DFT results

- In₂O₃ in the amorphous phase, In atom (bonded to 6 O; 3.55 Å from the defect) at an O vacancy holding one H (charge -1; as H on metal; the missing O was bonded to 3 In; nearest metals In at 1.8 Å, In at 1.9 Å, In at 2.2 Å, In at 3.5 Å and In at 3.5 Å): HSE06 on r²SCAN geometries (remark: such values missed their lab check, which had only other elements; a learned potential made the glass; it may ionize in a larger cell; metals trap two of the electrons, and in HSE06 such forms are almost never as stable as charge +1) quadrupole coupling C_Q of ¹¹⁵In 211 MHz
- amorphous mixed oxide of indium, gallium and zinc in the atomic proportions 2:2:1, In atom (bonded to 5 O at 2.06 to 2.40 Å), sample 3, generated by quenching, no defect introduced: HSE06 on r²SCAN geometries (remark: such values missed their lab check, which had only other elements; a learned potential made the glass) quadrupole coupling C_Q of ¹¹⁵In -315 MHz
- amorphous indium zinc oxide with an atomic In:Zn ratio of 2:1, In atom (bonded to 5 O; 3.46 Å from the defect) at interstitial H (charge +1; as a hydroxyl; nearest metals Zn at 2.7 Å, In at 2.7 Å, In at 2.9 Å, Zn at 3.0 Å and In at 3.2 Å): HSE06 on r²SCAN geometries (remark: such values missed their lab check, which had only other elements; a learned potential made the glass) quadrupole coupling C_Q of ¹¹⁵In 232 MHz
- amorphous In-Ga oxide (In:Ga = 1:1), In atom (bonded to 5 O; 3.51 Å from the defect) at an O vacancy holding one H (charge -1; as H on metal; the missing O was bonded to 4 In; nearest metals In at 2.1 Å, In at 2.3 Å, In at 2.3 Å, In at 2.6 Å and Ga at 3.1 Å): DFT (r2SCAN) (remark: such values missed their lab check, which had only other elements; a learned potential made the glass; it may ionize in a larger cell; metals trap two of the electrons, and in HSE06 such forms are almost never as stable as charge +1) quadrupole coupling C_Q of ¹¹⁵In -185 MHz, field-gradient asymmetry η 0.52
- amorphous InGaZnO4 (cooled at 270 K/ps), In atom (bonded to 5 O at 2.10 to 2.17 Å), defect-free, quenched sample 1: LAK on r²SCAN geometries (remark: such values missed their lab check, which had only other elements; a learned potential made the glass; the sign means little, as η is near 1) quadrupole coupling C_Q of ¹¹⁵In -141 MHz
- amorphous mixed oxide of indium, gallium and zinc in the atomic proportions 10:1:1, In atom (with a share of the trapped electrons; neighbours O at 2.12, 2.14, 2.15, 2.21 and 2.25 Å; nearest metal Zn at 3.18 Å; 2.26 Å from the defect) at an O vacancy (charge 0; the missing O was bonded to 4 In; nearest metals In at 1.7 Å, In at 2.3 Å, In at 2.6 Å, In at 2.7 Å and Ga at 3.4 Å): LAK on r²SCAN geometries (remark: such values missed their lab check, which had only other elements; a learned potential made the glass; it may ionize in a larger cell) quadrupole coupling C_Q of ¹¹⁵In -87 MHz, field-gradient asymmetry η 0.53
- amorphous In-Ga-Zn oxide (In:Ga:Zn = 3:1:2), In atom (bonded to 5 O; 3.99 Å from the defect) at interstitial H (charge -1; as a hydroxyl; nearest metals In at 2.7 Å, In at 2.8 Å, In at 2.8 Å, Ga at 2.9 Å and Zn at 3.3 Å): HSE06 on r²SCAN geometries (remark: such values missed their lab check, which had only other elements; a learned potential made the glass; it may ionize in a larger cell; metals trap two of the electrons, and in HSE06 such forms are almost never as stable as charge +1) quadrupole coupling C_Q of ¹¹⁵In 307 MHz
- amorphous mixed oxide of indium, gallium and zinc in the atomic proportions 2:1:2, In atom (with a share of the trapped electrons; neighbours O at 2.10, 2.14 and 2.14 Å; nearest metal Zn at 2.54 Å; 4.03 Å from the defect) at interstitial H (charge -1; as a hydroxyl; nearest metals Zn at 2.4 Å, In at 2.5 Å, Zn at 2.7 Å, Zn at 2.7 Å and In at 2.9 Å): LAK on r²SCAN geometries (remark: such values missed their lab check, which had only other elements; a learned potential made the glass; metals trap two of the electrons, and in HSE06 such forms are almost never as stable as charge +1; includes a lasting rearrangement of the glass) quadrupole coupling C_Q of ¹¹⁵In -287 MHz, field-gradient asymmetry η 0.47
- amorphous mixed oxide of indium, gallium and zinc in the atomic proportions 4:1:1, In atom (bonded to 6 O; to 5 O without the defect; 2.18 Å from the defect) at an O vacancy (charge +2; the missing O was bonded to 4 In; nearest metals In at 2.2 Å, In at 2.2 Å, In at 2.7 Å, In at 3.4 Å and In at 3.7 Å): LAK on r²SCAN geometries (remark: such values missed their lab check, which had only other elements; a learned potential made the glass; includes a lasting rearrangement of the glass) quadrupole coupling C_Q of ¹¹⁵In 255 MHz
- amorphous mixed oxide of indium, gallium and zinc in the atomic proportions 4:2:3, In atom (with a share of the trapped electrons; neighbours O at 2.16, 2.22 and 2.26 Å; H at 2.28 Å; nearest metal In at 2.80 Å; 1.71 Å from the defect) at an O vacancy holding one H (charge -1; as H on metal; the missing O was bonded to 2 In and 1 Zn; nearest metals In at 1.7 Å, In at 2.1 Å, Zn at 2.1 Å, In at 3.4 Å and In at 3.5 Å): LAK on r²SCAN geometries (remark: such values missed their lab check, which had only other elements; a learned potential made the glass; metals trap two of the electrons, and in HSE06 such forms are almost never as stable as charge +1) quadrupole coupling C_Q of ¹¹⁵In -375 MHz, field-gradient asymmetry η 0.19
- amorphous mixed oxide of indium, gallium and zinc in the atomic proportions 2:3:1, In atom (bonded to 6 O; to 5 O without the defect; 2.89 Å from the defect) at interstitial H (charge -1; as a hydroxyl; nearest metals Ga at 2.5 Å, Ga at 2.6 Å, Ga at 2.6 Å, In at 2.9 Å and In at 2.9 Å): DFT (r2SCAN) (remark: such values missed their lab check, which had only other elements; a learned potential made the glass; it may ionize in a larger cell; metals trap two of the electrons, and in HSE06 such forms are almost never as stable as charge +1) quadrupole coupling C_Q of ¹¹⁵In 123 MHz, field-gradient asymmetry η 0.64
- amorphous mixed oxide of indium, gallium and zinc in the atomic proportions 5:1:3, In atom (bonded to 5 O; 3.15 Å from the defect) at interstitial H (charge -1; as H on metal; nearest metals Zn at 1.7 Å, In at 1.7 Å, Zn at 2.5 Å, In at 3.1 Å and In at 3.3 Å): DFT (r2SCAN) (remark: such values missed their lab check, which had only other elements; a learned potential made the glass; usually not the lowest form at this charge) quadrupole coupling C_Q of ¹¹⁵In -209 MHz, field-gradient asymmetry η 0.85
- amorphous In-Ga oxide (In:Ga = 3:1), In atom (bonded to 6 O; 3.47 Å from the defect) at interstitial H (charge -1; as a hydroxyl; nearest metals In at 2.6 Å, Ga at 2.6 Å, In at 2.8 Å, In at 2.8 Å and In at 3.1 Å): HSE06 on r²SCAN geometries (remark: such values missed their lab check, which had only other elements; a learned potential made the glass; it may ionize in a larger cell; metals trap two of the electrons, and in HSE06 such forms are almost never as stable as charge +1; includes a lasting rearrangement of the glass) quadrupole coupling C_Q of ¹¹⁵In 226 MHz
- amorphous mixed oxide of indium, gallium and zinc in the atomic proportions 1:1:4, In atom (bonded to 6 O; to 5 O without the defect; 2.63 Å from the defect) at an O vacancy holding two H (charge +2; as one H on metal and a hydroxyl; the missing O was bonded to 2 Ga and 1 Zn; nearest metals Ga at 1.8 Å, Zn at 1.9 Å, Ga at 2.0 Å, Ga at 3.2 Å and Ga at 3.4 Å): HSE06 on r²SCAN geometries (remark: such values missed their lab check, which had only other elements; a learned potential made the glass; the sign means little, as η is near 1) quadrupole coupling C_Q of ¹¹⁵In -170 MHz
- amorphous In-Ga-Zn oxide (In:Ga:Zn = 1:3:2), In atom (with a share of the trapped electrons; neighbours O at 2.08, 2.19 and 2.37 Å; nearest metal Ga at 2.71 Å; 2.96 Å from the defect) at an O vacancy holding one H (charge -1; as H on metal; the missing O was bonded to 1 In and 2 Ga; nearest metals Ga at 1.8 Å, Ga at 2.0 Å, Ga at 2.8 Å, In at 3.0 Å and Zn at 3.3 Å): HSE06 on r²SCAN geometries (remark: such values missed their lab check, which had only other elements; a learned potential made the glass; metals trap two of the electrons, and in HSE06 such forms are almost never as stable as charge +1; includes a lasting rearrangement of the glass; the sign means little, as η is near 1) quadrupole coupling C_Q of ¹¹⁵In 432 MHz, field-gradient asymmetry η 0.94
- amorphous In-Ga-Zn oxide (In:Ga:Zn = 2:1:1), In atom (bonded to 5 O at 2.03 to 2.38 Å), defect-free, quenched sample 1: LAK on r²SCAN geometries (remark: such values missed their lab check, which had only other elements; a learned potential made the glass) quadrupole coupling C_Q of ¹¹⁵In -230 MHz